Simulation summary

formula; symmetry; system; method; formation energy [eV]
Ba2AgZn4Al3; P-4m2; neutral Ag interstitial, 40-atom cell, from the pure elements; r²SCAN; 1.02